First-principles data

crystal & space group & case & method & result \\
\hline
CsCl-type ruthenium monosilicide & - & - & DFT (r2SCAN) & longitudinal wave velocity of the polycrystalline aggregate 7.116 km/s; vt (polycrystal) 3.682 km/s; θD from elastic constants 530.9 K \\
InPS4 & I-4, no. 82 & (100) plane strained biaxially by -0.75% & DFT (r2SCAN) & strain-induced change in total energy 0.430 meV/atom; avg. in-plane stress (+ = tension) -0.379 GPa \\